Simulation summary

DFT-r2SCAN run on Ni5AuGa4 (P4/mmm, tetragonal) finished: mean Bader charge on nickel atoms = -0.22 e, mean Bader charge on gold atoms = -0.35 e, mean Bader charge on gallium atoms = 0.36 e
DFT-r2SCAN run on Ca2IrSi2 (C2/m, monoclinic) finished: DOS at EF = 0.35 per eV per atom
DFT-r2SCAN run on BaIr4Ga6 (P-6m2, hexagonal) finished: zz component of the Ba electric-field-gradient tensor in its principal axis system = -8.34 ×10²¹ V/m², barium electric field gradient (EFG) asymmetry parameter = 0.00, Ba quadrupolar coupling magnitude = 47.6 MHz, frequency of the uppermost Ba NQR line = 23.8 MHz
DFT-r2SCAN run on HfNiB3 (Cmcm, orthorhombic) finished: ωp = 2.89 eV, vF,rms = 3.34 ×10⁵ m/s, ρ·λ = 21.7 ×10⁻¹⁶ Ω m², ħω_p,min = 2.39 eV, maximum Drude plasma frequency = 3.42 eV, product of bulk resistivity and mean free path (ρ0λ) along the optimal axis = 15.3 ×10⁻¹⁶ Ω m²
r2SCAN+U run on NaU(SO4)2·H2O (P3221) finished: magnetization M = 0.20 μB per atom
r2SCAN+U run on CsUF5 (Imma, orthorhombic) finished: mean Bader basin volume V_Bader of Cs = 37.2 Å³, mean Bader basin volume V_Bader of U = 17.9 Å³, mean Bader basin volume V_Bader of F = 18.5 Å³
r2SCAN+rVV10 run on NaAg2TcCl8 (P2/m, monoclinic) finished: DOS at EF = 0.21 per eV per atom
DFT-r2SCAN run on GdPt2In (P6_3/mmc, hexagonal) finished: DOS at EF = 0.48 per eV per atom